| crystal | symmetry | system | method | remark | result |
|---|---|---|---|---|---|
| monoclinic HfO2 | P21/c, #14 | complex formed by a Sc substitutional on Hf and the Cu interstitial, in its lowest form at each charge | DD-r2SCAN | not checked against measurements | P_min (q = +2, E_F at VBM), lowest principal value of the elastic dipole tensor P_ij (P > 0 for expansion) 1.2 eV; median eigenvalue of P_ij for q = +2 and E_F = E_v (positive = lattice expansion) 7.1 eV; highest principal component of the elastic dipole tensor, P_max (charge state +2, Fermi level at the valence band maximum, positive for expansion of the host) 12.0 eV |
| wurtzite GaN | - | complex formed by a Ge substitutional on Ga and a Zn substitutional on Ga, in its lowest form at each charge | HSE06 | not checked against measurements | P_min (q = 0), lowest principal value of the elastic dipole tensor P_ij (P > 0 for expansion) 0.2 eV; intermediate eigenvalue of the elastic dipole tensor in charge state 0 (positive for lattice expansion) 0.4 eV; largest eigenvalue of the defect force-dipole tensor at charge 0 (positive when the defect expands the lattice) 0.9 eV |